First-principles data

Formula & Method & Remark & Result \\
\hline
R-3m KHoS2(10-14) on I-42d AgInSe2(110) & r2SCAN+rVV10 with HSE06 band edges & 4f levels left out & valence band offset E_v(KHoS2) − E_v(AgInSe2) -1.06 eV; conduction band offset E_c(KHoS2) − E_c(AgInSe2) 1.24 eV \\
Pm-3m Ca3PN(100) on R-3c GaBO3(10-11) & r2SCAN+rVV10 with HSE06 band edges & - & valence band offset E_v(Ca3PN) − E_v(GaBO3) 3.78 eV; conduction band offset E_c(Ca3PN) − E_c(GaBO3) -0.908 eV \\